Computed values

Calculations on a shorted capacitor of wurtzite AlN (0001) between Cu(001) electrodes (8 cation planes thick, fcc Cu strained to fit the film, abrupt single-domain model) with r2SCAN+rVV10 (remark: not checked against measurements; the electrode is strained by up to 6.4%) yield a zero-field out-of-plane polarisation of the structure at the film centre, referenced to the layered hexagonal structure of 132.8 μC cm⁻², an electric displacement at the centre of the film of 130.7 μC cm⁻² and an out-of-plane strain at the film centre with respect to bulk constrained to the same in-plane lattice of -0.2 %.

With r2SCAN+rVV10, we obtain for a metal-ferroelectric-metal stack of (001)-oriented P4mm KNbO3 and Rh(001) electrodes at zero bias (17 cation planes thick, ending in NbO2, fcc Rh strained to fit the film, abrupt single-domain model) (remark: not checked against measurements; carriers spilled into the film in r2SCAN+rVV10, so barriers and fields reflect a pinned band edge, not the interface) a normal component of the zero-field polarisation for the structure at the film's mid-thickness of 28.5 μC cm⁻².

Calculations on a shorted capacitor of wurtzite Al0.67Sc0.33N (0001) between Pt(111) electrodes (8 cation planes thick, ordered alloy with zigzag chains of the rarer cation, at -1% biaxial strain, fcc Pt strained to fit the film, abrupt single-domain model) with r2SCAN+rVV10 (remark: not checked against measurements) yield a zero-field out-of-plane polarisation of the structure at the film centre, referenced to the layered hexagonal structure of 114.6 μC cm⁻², an electric displacement at the centre of the film of 115.7 μC cm⁻², an out-of-plane strain at the film centre with respect to bulk constrained to the same in-plane lattice of 0.2 % and an average out-of-plane polar cation–anion displacement in the bulk of 0.54 angstrom.

With r2SCAN+rVV10, we obtain for a polar Pca2_1 Hf0.5Zr0.5O2(111) slab between the (0001) faces of two ruthenium electrodes shorted together (6 cation planes thick, ordered alloy, hcp Ru strained to fit the film, abrupt single-domain model, polarization counted from cubic fluorite, with 1/2 O removed and 1/2 F added for each outermost cation at its top interface, polarized away from the top interface) (remark: not checked against measurements) a polarisation perpendicular to the film for its central atomic structure at E = 0, relative to Fm-3m fluorite of 36.3 μC cm⁻², an electric displacement at the centre of the film of 37.7 μC cm⁻², an out-of-plane strain at the film centre with respect to bulk constrained to the same in-plane lattice of -0.1 % and an average out-of-plane polar cation–anion displacement in the bulk of 0.17 angstrom.

Calculations on an orthorhombic (Pca2_1) Hf0.5Zr0.5O2(001) ferroelectric capacitor with Ti-terminated TiN(111) electrodes at zero bias (8 cation planes thick, ordered alloy, rock-salt TiN strained to fit the film, abrupt single-domain model, polarization counted from cubic fluorite, with 1/6 O removed for each outermost cation at its top interface, polarized away from the top interface) with r2SCAN+rVV10 (remark: not checked against measurements; the film became distorted at an interface) yield a polarisation perpendicular to the film for its central atomic structure at E = 0, relative to Fm-3m fluorite of 50.1 μC cm⁻², an electric displacement at the centre of the film of 49.3 μC cm⁻², an out-of-plane strain at the film centre with respect to bulk constrained to the same in-plane lattice of 0.2 % and an average out-of-plane polar cation–anion displacement in the bulk of 0.29 angstrom.

With r2SCAN+rVV10, we obtain for a polar Pca2_1 ZrO2(001) slab between the (111) faces of two copper electrodes shorted together (8 cation planes thick, fcc Cu strained to fit the film, abrupt single-domain model, polarization counted from cubic fluorite) (remark: not checked against measurements) a polarisation perpendicular to the film for its central atomic structure at E = 0, relative to Fm-3m fluorite of 61.7 μC cm⁻², an electric displacement at the centre of the film of 62.6 μC cm⁻², an out-of-plane strain at the film centre with respect to bulk constrained to the same in-plane lattice of -0.4 % and an average out-of-plane polar cation–anion displacement in the bulk of 0.29 angstrom.

With r2SCAN+rVV10, we obtain for a P4mm PbTiO3(001) ferroelectric capacitor with SrO-terminated SrRuO3(001) top and bottom electrodes in short circuit (17 cation planes thick, ending in TiO2, cubic perovskite SrRuO3 strained to fit the film, abrupt single-domain model, with Al in place of all the outermost cations at its top interface, polarized toward the top interface, reached by spontaneous reversal from the opposite polarity) (remark: not checked against measurements; carriers spilled into the film in r2SCAN+rVV10, so barriers and fields reflect a pinned band edge, not the interface) a normal component of the zero-field polarisation for the structure at the film's mid-thickness of 77.9 μC cm⁻².

With r2SCAN+rVV10, we obtain for a polar Pca2_1 Hf0.5Zr0.5O2(001) slab between the (110) faces of two tungsten electrodes shorted together (8 cation planes thick, ordered alloy, bcc W strained to fit the film, abrupt single-domain model, polarization counted from cubic fluorite, with 1/2 H added for each outermost cation at its top interface, polarized away from the top interface) (remark: not checked against measurements) a polarisation perpendicular to the film for its central atomic structure at E = 0, relative to Fm-3m fluorite of 56.7 μC cm⁻², an electric displacement at the centre of the film of 56.9 μC cm⁻², an out-of-plane strain at the film centre with respect to bulk constrained to the same in-plane lattice of -0.2 % and an average out-of-plane polar cation–anion displacement in the bulk of 0.29 angstrom.

With r2SCAN+rVV10, we obtain for a wurtzite-phase Al0.67Sc0.33N(0001) layer between two tantalum (111) contacts held at the same potential (8 cation planes thick, ordered alloy with zigzag chains of the rarer cation, bcc Ta strained to fit the film, single domain) (remark: not checked against measurements; the electrode is strained by up to 5.3%; an electrode reconstructed; an interface reacted) a zero-field out-of-plane polarisation of the structure at the film centre, referenced to the layered hexagonal structure of 102.9 μC cm⁻², an electric displacement at the centre of the film of 101.5 μC cm⁻² and an out-of-plane strain at the film centre with respect to bulk constrained to the same in-plane lattice of -0.3 %.

With r2SCAN+rVV10, we obtain for a wurtzite-phase Al0.86Sc0.14N(0001) layer between two platinum (111) contacts held at the same potential (8 cation planes thick, ordered alloy with zigzag chains of the rarer cation, fcc Pt strained to fit the film, abrupt single-domain model) (remark: not checked against measurements) a zero-field out-of-plane polarisation of the structure at the film centre, referenced to the layered hexagonal structure of 124.1 μC cm⁻², an electric displacement at the centre of the film of 124.7 μC cm⁻², an out-of-plane strain at the film centre with respect to bulk constrained to the same in-plane lattice of 0.0 % and an average out-of-plane polar cation–anion displacement in the bulk of 0.56 angstrom.

Calculations on a Pca2_1 ZrO2(001) ferroelectric capacitor with Si-terminated CoSi2(001) electrodes under short-circuit boundary conditions (8 cation planes thick, fluorite-type CoSi2 strained to fit the film, abrupt single-domain model, polarization counted from cubic fluorite) with r2SCAN+rVV10 (remark: not checked against measurements) yield a polarisation perpendicular to the film for its central atomic structure at E = 0, relative to Fm-3m fluorite of 55.3 μC cm⁻², an electric displacement at the centre of the film of 55.2 μC cm⁻², an out-of-plane strain at the film centre with respect to bulk constrained to the same in-plane lattice of -0.1 % and an average out-of-plane polar cation–anion displacement in the bulk of 0.29 angstrom.

Calculations on a shorted capacitor of polar (Pca21) Hf0.5Zr0.5O2 (001) between Zr-ended ZrN(111) electrodes (8 cation planes thick, ordered alloy, rock-salt ZrN strained to fit the film, abrupt single-domain model, polarization counted from cubic fluorite) with r2SCAN+rVV10 (remark: not checked against measurements; the electrode is strained by up to 6.7%; a band edge is near the Fermi level in r2SCAN+rVV10, so carriers may spill into the film) yield a polarisation perpendicular to the film for its central atomic structure at E = 0, relative to Fm-3m fluorite of 46.7 μC cm⁻² and an electric displacement at the centre of the film of 44.9 μC cm⁻².